Calculations on InPt₄Sc₃(101̄0) (No. 166) (film thickness 6.6 Å) with HSE12s yield a density of states within about 0.2 eV of the Fermi level of 0.435 states/eV per atom.